Calculated properties

Sc₇AlN₈ [Pmmm], C_N (site 1 of 4), 1 out of 16
functional: r2SCAN meta-GGA
lattice constant a: 3.156 Å
lattice constant b: 6.295 Å
lattice constant c: 8.952 Å
mean distance from the doped site to its 6 nearest neighbours: 2.231 Å
change in volume per atom: 0.809 %

Zr₃V₃C [Fd3̄m], Bi_V (site 2 of 2), 1 out of 12
functional: r2SCAN meta-GGA
lattice constant a: 12.30 Å
mean distance from the doped site to its 6 nearest neighbours: 2.798 Å
change in volume per atom: 2.189 %

rock-salt ScS [Fm-3m], Ge substituting for Sc, 1 in 16
functional: r2SCAN meta-GGA
lattice constant a: 5.224 Å
mean distance from the doped site to its 6 nearest neighbours: 2.594 Å
change in volume per atom: 0.855 %

ScTiMn₄ [F4̄3m]
functional: r2SCAN meta-GGA
remark: doubtful
lattice constant a: 6.877 Å

FeRh2S4 [I41/amd], Ni substituting for Fe, 1 in 4
functional: DFT (PBEsol)
lattice constant a: 6.728 Å
lattice constant c: 9.533 Å
mean distance from the doped site to its 4 nearest neighbours: 2.151 Å
change in volume per atom: 0.443 %

TiNiAl2 [P3m1], Au substituting for Ni, 1 in 9
functional: r2SCAN meta-GGA
lattice constant a: 2.806 Å
lattice constant c: 8.568 Å
mean distance from the doped site to its 12 nearest neighbours: 2.740 Å
change in volume per atom: 1.406 %

Ru₅Rh₇ [P2/m]
functional: r2SCAN meta-GGA
lattice constant a: 5.360 Å
lattice constant b: 3.787 Å
lattice constant c: 8.489 Å

SrPt4Ga2Al [R-3m], Ca substituting for Sr, 1 in 4
functional: r2SCAN meta-GGA
lattice constant a: 4.281 Å
lattice constant c: 27.21 Å
mean distance from the doped site to its 14 nearest neighbours: 3.399 Å
change in volume per atom: -1.154 %

RuCoAg₂ [P3̄m1], Mg_Ag (next to 9 Ag and 3 Ru), 25% Mg substitution
functional: r2SCAN meta-GGA
lattice constant a: 2.754 Å
lattice constant c: 18.12 Å
mean distance from the doped site to its 12 nearest neighbours: 2.777 Å
change in volume per atom: -0.215 %

CaIrO₃ [P6₃22], S_O, 1 out of 18
functional: r2SCAN meta-GGA
lattice constant a: 5.539 Å
lattice constant c: 5.203 Å
mean distance from the doped site to its 2 nearest neighbours: 2.282 Å
change in volume per atom: 2.695 %

W₂TiMoSe₈ [Cm], Ta_W (site 2 of 2), 1 out of 4
functional: r2SCAN+D3(BJ)
lattice constant a: 26.34 Å
lattice constant b: 3.352 Å
lattice constant c: 5.850 Å
mean distance from the doped site to its 6 nearest neighbours: 2.564 Å
change in volume per atom: 0.992 %

NaInSi₂O₆ pyroxene
functional: HSE06 hybrid DFT
lattice constant a: 9.958 Å
lattice constant b: 9.166 Å
lattice constant c: 5.394 Å
density: 4.107 g/cm³
mean distance to the nearest neighbour: 1.737 Å
β of the conventional cell: 107.7 °
experiment: density 4.13 g/cm³ (pyroxene, calculated from X-ray cell)

In₅GaAs₃Sb₃ [Cm]
functional: DFT (PBEsol)
lattice constant a: 16.34 Å
lattice constant b: 4.410 Å
lattice constant c: 10.49 Å

MgAg2SnTe4 [I-42m]
functional: HSE06 hybrid DFT
lattice constant a: 6.425 Å
lattice constant c: 13.07 Å
density: 5.350 g/cm³
mean distance to the nearest neighbour: 2.788 Å
mean distance from Te to its 4 nearest neighbours: 2.798 Å

SrAuO2 [C2/m], N substituting for O (4-fold site), 1 in 12
functional: HSE06 hybrid DFT
lattice constant a: 7.082 Å
lattice constant b: 9.888 Å
lattice constant c: 3.641 Å
mean distance from the doped site to its 2 nearest neighbours: 1.961 Å
change in volume per atom: 0.581 %

InAl5Sb6 [Pm]
functional: r2SCAN meta-GGA
lattice constant a: 7.633 Å
lattice constant b: 4.419 Å
lattice constant c: 10.79 Å